Simulation summary

| Formula | Symmetry | Case | Theory | Remark | Result | lab value |
|---|---|---|---|---|---|---|
| SrPbAlNbO6 | F-43m, #216 | - | MS-B86bl | - | calculated electronic band gap 3.3 eV | - |
| ordered TiSSe0.5Te0.5 | P3m1, #156 | - | DFT (LDA) | - | lowest zone-centre optic mode frequency (negative when imaginary) 38.39 cm-1 | - |
| Ag2HgSnTe4 | I-42m, #121 | - | DFT-PBEsol | - | VRH shear modulus G 13.19 GPa; Young's modulus E in the Hill approximation 36.05 GPa; stiffness matrix element C11 55.93 GPa; stiffness matrix element C12 39.47 GPa; stiffness matrix element C13 39.96 GPa; stiffness matrix element C33 54.30 GPa | - |
| V2Ru | C2/m, #12 | - | AM05 | - | mean density of states in a window of roughly ±0.4 eV centred on EF 0.793 states/eV per atom | - |
| MgSeS | Cm, #8 | - | PET-MAD-S 1.6 (machine-learned potential) | - | atomic volume 22 A^3/atom | - |
| SrAg3Ga | I4mm, #107 | - | optB86b-vdW | - | calculated electronic band gap 0.0 eV | - |
| InGa3AlAs5 | R3m | - | DFT-PBEsol | without LO-TO splitting | highest optical phonon frequency at Γ 363 cm-1 | - |
| TlInMo2O8 | P-3m1, #164 | - | DFT-PBEsol | - | enthalpy of formation -1.8 eV atom⁻¹ | - |
| PbO2 | C2/m, #12 | +1% [010] uniaxial strain | hybrid DFT (HSE06) | - | calculated smallest direct gap 1.042 eV; energy difference ΔE with respect to the unstrained lattice 0.807 meV per atom; σ_uniaxial (tensile > 0) 1.748 GPa | - |
| MgRhZn | I4mm | - | HISS | - | mean density of states in a window of roughly ±0.2 eV centred on EF 0.196 states/eV per atom; average Fermi velocity 10.19 10⁵ m/s | - |
| Y2Cl2I3Br | P1 | - | rVV10 | doubtful | electron band mass 1.22 m_0 | - |
| KSrZr2O6 | P4/mmm, #123 | - | OFR2 | - | mean density of states in a window of roughly ±0.2 eV centred on EF 0.560 states/eV per atom | - |
| Ni2Ge | P6_3/mmc, #194 | (0001) plane strained biaxially by +1% | DFT (r2SCAN) | - | mean density of states in a window of roughly ±0.2 eV centred on EF 0.589 states/eV per atom; energy difference ΔE with respect to the unstrained lattice 3.058 meV per atom; half-trace of the in-plane stress tensor (compression negative) 4.246 GPa | - |
| AgMgSn | I4mm, #107 | - | DFT (r2SCAN) | - | enthalpy of formation 0.0 eV atom⁻¹ | - |
| Hf2TeSe4S2 | C2, #5 | - | mBEEF | - | mh* (harmonic average over directions) 0.556 m_0 | - |
| Ca2MgNAs | P4/mmm, #123 | - | DFT-PBEsol | - | lowest zone-centre optic mode frequency (negative when imaginary) 56.02 cm-1 | - |
| Hf2ZrTiO8 | Cmm2 | +2.4% biaxial strain in the (001) plane | CHGNet 0.3.0 (machine-learned potential) | - | atomic volume 13 A^3/atom | - |
| MoCo4Rh2Ga | P4/mmm, #123 | - | hybrid DFT (HSE06) | - | calculated electronic band gap 0.0 eV | - |
| WC-type ZrS | - | +2% (10-10) biaxial strain, out-of-plane dimension fixed | rMS-RPBEl | - | mean density of states in a window of roughly ±0.2 eV centred on EF 0.083 states/eV per atom; energy difference ΔE with respect to the unstrained lattice 14.06 meV per atom; half-trace of the in-plane stress tensor (compression negative) 6.238 GPa | - |
| GaScO3 | R3c, #161 | - | r2SCAN+D3(BJ) | - | enthalpy of formation -3.0 eV atom⁻¹ | - |
| Ba2CdO3 | Immm, #71 | keeping the Sr2CdO3 lattice | DFT (r2SCAN) | - | calculated smallest direct gap 2.880 eV | - |
| LiVOsSn | F-43m, #216 | - | DFT-PBEsol | - | lowest zone-centre optic mode frequency (negative when imaginary) 180.2 cm-1; average lattice thermal conductivity at room temperature 10.98 W/(m·K); average κL at room temperature (isotopically pure) 11.20 W/(m·K) | - |
| CSi2 | C2/m, #12 | - | GFN1-xTB (tight binding) | - | atomic volume 14 A^3/atom | - |
| zinc-blende GaN | - | 4 GPa | GLLB-SC | - | calculated electronic band gap 3.1 eV | GaN (zincblende, F-43m) at ambient pressure: band gap 3.3 eV (0 K, direct) |